Computed values

| Formula | System | Functional | Remark | Result |
|---|---|---|---|---|
| O vacancy with added F near the interface of monoclinic HfO2(001) on amorphous SiO2 | 2.0 Å into the amorphous SiO2 from interface 1 | DFT-HSE06 | one site in one model | net spin magnetic moment in charge state -1 0.00 μB; shortest bond length of the F atom, to Si, charge state -1 1.589 Å; IAO charge of the F atom, charge state -1 -0.55 e |
| defect complex of C_O and H near the interface of amorphous Al2O3 on amorphous InGa3Zn2O8 | 1.8 Å into the amorphous InGa3Zn2O8 from interface 1 | DFT-HSE06 | one site in one model | net spin magnetic moment in charge state +2 1 μB; largest Hirshfeld atomic magnetic moment, on C, in charge state +2 0.44 μB |
| substitutional Si on an Al site near the amorphous Al2O3/amorphous SiO2 interface | 4.9 Å into the amorphous Al2O3 from interface 2, at a site bonded to 5 O | DFT-HSE06 | one site in one model | net spin magnetic moment in charge state 0 1 μB; shortest bond length of the Si atom, to O, charge state 0 1.621 Å; IAO charge of the Si atom, charge state 0 1.37 e; largest Hirshfeld atomic magnetic moment, on Si, in charge state 0 0.53 μB |
| Fe substituting for N in free-standing single-layer h-BN | - | DFT-HSE06 | such sites, shapes and spins missed their lab check | total magnetic moment (spin only) in charge state 0 1 μB; d_min(Fe–B) in charge state 0 1.92 Å; Bader net charge on iron in charge state 0 -0.09 e; total magnetic moment (spin only) in charge state -1 2 μB; d_min(Fe–B) in charge state -1 1.94 Å; Bader net charge on iron in charge state -1 -0.33 e |
| nitrogen vacancy near the interface of silicon (001) with Si2N2O | 1.4 Å into the amorphous Si2N2O from interface 1, at a site bonded to 3 Si | DFT-HSE06 | one site in one model | net spin magnetic moment in charge state +1 0.00 μB; shortest Si-Si distance across the vacancy in charge state +1 2.48 Å |
| an N vacancy with added H and F near the interface of Si3N4 on the polar faces of GaN | 1.2 Å into the amorphous Si3N4 from interface 1, the Ga face, (0001), of GaN against Si3N4 | DFT-HSE06 | one site in one model | net spin magnetic moment in charge state -1 0.00 μB |
| one N atom on free-standing monolayer h-BN with a four-atom hole (one N and its three neighbours) whose 6 rim atoms are replaced by O | at the transition state for passing through | RPBE-D3(0) on r²SCAN+rVV10 geometries | changing places with one of the sheet's atoms may be far easier | net spin moment 3 μB |
| V_C close to the interface between nitrided SiO2 and the polar faces of 4H-SiC | 1.3 Å into the 4H-SiC from interface 1, the Si face, (0001), of 4H-SiC against nitrided SiO2, at a site bonded to 4 Si | DFT-HSE06 | one site in one model | net spin magnetic moment in charge state -2 0.00 μB; shortest Si-Si distance across the vacancy in charge state -2 2.36 Å |
| nitrogen vacancy near the interface of (0001)-oriented Al0.25Ga0.75N with Al2O3 | 3.5 Å into the Al0.25Ga0.75N from interface 2, the N face, (000-1), of Al0.25Ga0.75N against Al2O3, at a site bonded to 4 Ga | DFT-HSE06 | one site in one model | net spin magnetic moment in charge state -1 0.00 μB; shortest Ga-Ga distance across the vacancy in charge state -1 2.68 Å |
| interfacial N dangling bond backed by three Ga, with F added, in Al2SiO5/GaN(0001) | 1.2 Å into the GaN from interface 2, the N face, (000-1), of GaN against Al2SiO5 | DFT-HSE06 | one site in one model | net spin magnetic moment in charge state +2 0.00 μB; shortest bond length of the F atom, to N, charge state +2 1.434 Å; IAO charge of the F atom, charge state +2 -0.20 e |
| single N adatom on a freestanding 1T-SnSe2 monolayer | - | DFT-HSE06 | the same atoms are lower as another defect; such sites, shapes and spins missed their lab check | total magnetic moment (spin only) in charge state +2 1 μB; d_min(N–Se) in charge state +2 1.81 Å; Δz of N above the outermost atomic plane (q = +2) 1.00 Å; Bader net charge on nitrogen in charge state +2 -0.87 e; total magnetic moment (spin only) in charge state +1 0.0 μB; d_min(N–Se) in charge state +1 1.67 Å |
| defect complex of C_O and H near the interface of amorphous SiO2 on amorphous InGaZnO4 | 2.2 Å into the amorphous InGaZnO4 from interface 2 | DFT-HSE06 | one site in one model | net spin magnetic moment in charge state +2 1 μB; largest Hirshfeld atomic magnetic moment, on In, in charge state +2 0.38 μB |
| H interstitial in the interfacial region of Al2O3 on In-terminated (001) InAs | 1.0 Å into the InAs from interface 2, the lower cation-terminated (001) face of InAs against Al2O3, bonded to 1 O at charge +1, bonded to 1 In at charge -1 | DFT-HSE06 | one site in one model; its depth differs with its charge | net spin magnetic moment in charge state -1 0.00 μB; shortest bond length of the H atom, to In, charge state -1 1.787 Å; IAO charge of the H atom, charge state -1 -0.19 e |
| O vacancy near the interface of monoclinic ZrO2(001) on amorphous SiO2 | 4.6 Å into the amorphous SiO2 from interface 2, at a site bonded to 2 Si | DFT-HSE06 | one site in one model | net spin magnetic moment in charge state +2 0.00 μB; shortest Si-Si distance across the vacancy in charge state +2 4.46 Å |
| substitutional Hf on an Ga site near the amorphous HfO2/amorphous InGaZnO4 interface | 2.9 Å into the amorphous InGaZnO4 from interface 1, at a site bonded to 4 O | DFT-HSE06 | one site in one model | net spin magnetic moment in charge state +1 0.00 μB; shortest bond length of the Hf atom, to O, charge state +1 1.942 Å; IAO charge of the Hf atom, charge state +1 1.56 e |
| substitutional Zn on an Al site near the amorphous Al2O3/amorphous In3GaZn2O8 interface | 5.2 Å into the amorphous Al2O3 from interface 1, at a site bonded to 5 O | DFT-HSE06 | one site in one model | net spin magnetic moment in charge state -1 0.00 μB; shortest bond length of the Zn atom, to O, charge state -1 1.836 Å; IAO charge of the Zn atom, charge state -1 1.56 e |
| missing O atom near the Si(110) interface with nitrided SiO2 | 3.4 Å into the amorphous SiO2 from interface 1, at a site bonded to 2 Si | DFT-HSE06 | one site in one model | net spin magnetic moment in charge state 0 0.00 μB; shortest Si-Si distance across the vacancy in charge state 0 2.50 Å |
| V_In near the Al2O3/In-terminated InP(001) interface | 1.2 Å into the InP from interface 1, the upper cation-terminated (001) face of InP against Al2O3, at a site bonded to 2 O + 2 P | DFT-HSE06 | one site in one model; the defect moves or rebonds away from this site; a charge may be bound only by the small cell | net spin magnetic moment in charge state +2 1 μB; closest O···P approach across the vacancy at charge state +2 1.58 Å; largest Hirshfeld atomic magnetic moment, on In, in charge state +2 0.43 μB |
| an O vacancy near the interface of orthorhombic Hf0.5Zr0.5O2(100) on amorphous Al2O3 | 2.1 Å into the orthorhombic Hf0.5Zr0.5O2 from interface 2, at a site bonded to 1 Hf + 2 Zr | DFT-HSE06 | one site in one model | net spin magnetic moment in charge state -2 0.00 μB; closest Hf···Zr approach across the vacancy at charge state -2 3.14 Å |
| V_Ga near the SiO2/Al0.25Ga0.75N interface on the polar faces of Al0.25Ga0.75N | 0.8 Å into the Al0.25Ga0.75N from interface 1, the metal face, (0001), of Al0.25Ga0.75N against SiO2, at a site bonded to 3 N + 1 O | DFT-HSE06 | one site in one model | net spin magnetic moment in charge state 0 1 μB; closest O···N approach across the vacancy at charge state 0 1.49 Å; largest Hirshfeld atomic magnetic moment, on N, in charge state 0 0.76 μB |
| interstitial O near the interfaces of the HfO2/SiO2 stack on Si(001) | 0.1 Å into the amorphous SiO2 from interface 2, the first interface of SiO2 with HfO2, bonded to 1 Hf + 1 O + 1 Si at charge 0, bonded to 1 Hf + 1 Si at charge -2 | DFT-HSE06 | one site in one model; its depth differs with its charge | net spin magnetic moment in charge state -1 1 μB; shortest bond length of the O atom, to Si, charge state -1 1.631 Å; IAO charge of the O atom, charge state -1 -0.57 e; largest Hirshfeld atomic magnetic moment, on O, in charge state -1 0.73 μB |
| H_i near the a-La2O3/a-SiO2 interface | 3.5 Å into the amorphous SiO2 from interface 2, bonded to 1 O at charge +1, bonded to 1 Si at charge -1 | DFT-HSE06 | one site in one model; its depth differs with its charge | net spin magnetic moment in charge state +1 0.00 μB; shortest bond length of the H atom, to O, charge state +1 0.961 Å; IAO charge of the H atom, charge state +1 0.42 e |
| an O vacancy with added 2 H near the interface of Al2O3 on GaN(0001) | 4.8 Å into the amorphous Al2O3 from interface 1, the Ga face, (0001), of GaN against Al2O3 | DFT-HSE06 | one site in one model; the passivant doesn't stay bonded at the defect | net spin magnetic moment in charge state +4 0.00 μB |
| substitutional N on an O site near the amorphous HfO2/amorphous InGaZn4O7 interface | 0.7 Å into the amorphous HfO2 from interface 2, at a site bonded to 3 Hf | DFT-HSE06 | one site in one model | net spin magnetic moment in charge state +2 1 μB; shortest bond length of the N atom, to O, charge state +2 1.339 Å; IAO charge of the N atom, charge state +2 -0.44 e; largest Hirshfeld atomic magnetic moment, on N, in charge state +2 0.50 μB |